Computed values

According to HSE, a Pt substitutional on Au (site 2 of 3) in Sr2Au4InSn3 (C222) (substituted fraction x = 1/12) has an energy of substitution of -0.67 eV.

At the GGA-PBEsol level, Zr substituting for La (3-fold site) in La7Pt2Te2 (Imm2) (1 in 21) shows an energy of substitution of 1.48 eV.

At the r²SCAN level, a Ti substitutional on vanadium in Mg2VRh5B2 (P4/mbm) (substituted fraction x = 1/4) shows an energy of substitution of -1.04 eV.

According to PET-OMat-S (machine-learned potential), Cr substituting for Mn in Hf3Mn2Ir (P4/mmm) (1 in 8) has an energy of substitution of 0.71 eV.

At the GGA-PBEsol level, a Pb substitutional on Al (site 1 of 2) in InGa5Al2As8 (R3m) (substituted fraction x = 1/6) (remark: doubtful: it relaxed to a cell whose proportions differ from the given one's by over 8%) shows an energy of substitution of 1.85 eV.

At the LDA level, a Si substitutional on P in NaAlPO4F (C2/c) (substituted fraction x = 1/4) (remark: doubtful: it includes the strain energy of another functional's geometry) shows an energy of substitution of 1.29 eV.

At the r2SCAN+SOC level, a Se substitutional on Ir in iridium oxide (Pa-3) (substituted fraction x = 1/16) shows an energy of substitution of 2.27 eV.

At the r2SCAN+D3(BJ) level, a Bi substitutional on Se (site 3 of 7) in TiMo3Se7Te (P1) (substituted fraction x = 1/14) shows an energy of substitution of 2.14 eV.